First-principles data

the gas-phase protolysis NbH3Cp2 + CH3OH → NbH3(CH3O)Cp + CpH was studied in ωB97X-D3(BJ), where its r(Nb–C) of the reacting bond in the first reactant equals 2.37 angstrom, its Mayer's bond order for the reacting niobium-carbon bond in the first-listed reactant equals 2.02, its q(Nb) (Hirshfeld, reactant 1) equals 0.41 e, its d(H–O) of the reacting bond in the second reactant equals 0.96 angstrom and its Mayer bond order of the reacting H-O bond in the second reactant equals 0.98.
the gas-phase ligand exchange NbH3Cp2 + AlH3 → NbH4Cp + AlH2Cp was studied in ωB97X-D3(BJ), where its r(Nb–C) of the reacting bond in the first reactant equals 2.37 angstrom, its Mayer's bond order for the reacting niobium-carbon bond in the first-listed reactant equals 2.02, its q(Nb) (Hirshfeld, reactant 1) equals 0.41 e, its d(Al–H) of the reacting bond in the second reactant equals 1.59 angstrom, its Mayer bond order of the reacting Al-H bond in the second reactant equals 0.95 and its Hirshfeld charge of the aluminum atom in the second reactant equals 0.49 e.
the transition state for gas-phase ligand exchange between Nb(CH3)3Cl2 and Zn(C2H5)2 to give Nb(C2H5)(CH3)2Cl2 and Zn(C2H5)(CH3) (via the spin-singlet route) was studied in ωB97X-D3(BJ), where its distance between the Nb and C atoms of the bond being broken equals 2.27 angstrom, its Mayer bond order (MBO) of the Nb–C bond being broken equals 0.87, its distance between the Zn and C atoms of the bond being broken equals 2.26 angstrom, its Mayer bond order (MBO) of the Zn–C bond being broken equals 0.28, its length of the forming Nb–C bond equals 2.33 angstrom and its Mayer bond order of the incipient Nb···C bond equals 0.79.